r2SCAN predicts that YNiRuGe2 (I-4m2) has a plasma frequency of 4.00 eV, a rms Fermi velocity of 4.82 ×10⁵ m/s, a resistivity times mean free path of 15.7 ×10⁻¹⁶ Ω m², a lowest plasma frequency of 3.43 eV, a highest plasma frequency of 4.96 eV and a resistivity times mean free path along best axis of 11.4 ×10⁻¹⁶ Ω m².